## NiAgCs2F6 in Pmma, orthorhombic
r²SCAN+U results
density: 5.69 g/cm³
states at Fermi level: 0.047 per eV per atom

## FeICl in I2_12_12_1, orthorhombic
r²SCAN+U results
density: 3.40 g/cm³
energy above competing phases: 54 meV/atom

## BiTi2 in I4/mmm, tetragonal, spin-unpolarized
r2SCAN results
density: 8.27 g/cm³
cohesive energy: 4.08 eV/atom
states at Fermi level: 1.04 per eV per atom

## V5Mg3O8 in C222, orthorhombic
r²SCAN+U results
density: 4.81 g/cm³

## Ba2CaAs2 in Cmc21
PBE results
density: 4.24 g/cm³
cohesive energy: 3.48 eV/atom

## SnCl2 in Pnma, orthorhombic
PBE results
density: 3.40 g/cm³
energy above competing phases: -218 meV/atom
cohesive energy: 3.06 eV/atom
measured: density 3.9 g/cm³ (orthorhombic), cohesive energy 207.9 kcal/mol, or 3.005 eV per atom (atomization energy from thermochemical data)

## VTaHfO6 in P312, trigonal
PBE results
density: 8.03 g/cm³
energy above competing phases: 55 meV/atom
cohesive energy: 7.13 eV/atom

## AuCu3-type Sn3Th in Pm-3m, cubic
r2SCAN results
density: 9.15 g/cm³
energy above competing phases: 15 meV/atom
cohesive energy: 4.35 eV/atom
states at Fermi level: 0.69 per eV per atom
measured: density 9.3 g/cm³ (L12, 298 K, X-ray powder diffraction)

## K2BiAs in P212121
r²SCAN+rVV10 results
density: 4.27 g/cm³
energy above competing phases: 10 meV/atom
cohesive energy: 2.39 eV/atom

## vacancy-ordered double perovskite Rb2HfCl6 in Fm-3m
r2SCAN results
density: 3.53 g/cm³
energy above competing phases: -101 meV/atom
cohesive energy: 4.03 eV/atom

## CaAuSi in P-6m2, no spin
r2SCAN results
density: 6.72 g/cm³
cohesive energy: 4.11 eV/atom
states at Fermi level: 0.39 per eV per atom

## AlBe3Ti3 in Cmcm, orthorhombic
PBE results
density: 3.49 g/cm³
energy above competing phases: 120 meV/atom
cohesive energy: 4.49 eV/atom
states at Fermi level: 1.04 per eV per atom

## Fe3Mo2Si in P6_3/mmc, hexagonal
r2SCAN results
density: 8.44 g/cm³
energy above competing phases: 23 meV/atom
cohesive energy: 5.17 eV/atom
states at Fermi level: 0.50 per eV per atom

## Fe2CuO4 in Cm, monoclinic
r2SCAN results
density: 5.40 g/cm³
cohesive energy: 4.87 eV/atom
states at Fermi level: 0.074 per eV per atom
measured: Fe2CuO4 (spinel, I41/amd): density 5.35 g/cm³ (slow-cooled)

## Co4YB4 in P4_2/n, tetragonal
r2SCAN results
density: 6.79 g/cm³
energy above competing phases: -21 meV/atom
cohesive energy: 5.75 eV/atom
states at Fermi level: 0.35 per eV per atom

## MgCs2I2Br2 in Pnma, orthorhombic
r²SCAN+rVV10 results
density: 3.95 g/cm³
energy above competing phases: 28 meV/atom
cohesive energy: 3.07 eV/atom